Simulation summary

formula, symmetry, functional, result
HfPd5, C2/m, r²SCAN, mean interband ε2 from 800 to 2500 nm 34
La2ZnHfO6, R-3, r²SCAN, "electrons per atom (filled shells, La 5d) 1.2; band centre from the valence band top (filled shells, La 5d) -2.69 eV; electrons per atom (filled shells, La 4f) 0.2; band centre from the valence band top (filled shells, La 4f) -1.82 eV; electrons per atom (filled shells, Zn 3d) 9.9; band centre from the valence band top (filled shells, Zn 3d) -4.09 eV"
Sc3Ti2NbN6, C2/m, r²SCAN, interband ε2 (0.5 eV) 48; interband ε2 (0.75 eV) 17; interband ε2 (1 eV) 6.6; interband ε2 (1.25 eV) 18; interband ε2 (1.5 eV) 8.6; interband ε2 (2 eV) 3.5
NaCu2RuCl8, P-1, r2SCAN+rVV10, volume 22.1 Å³/atom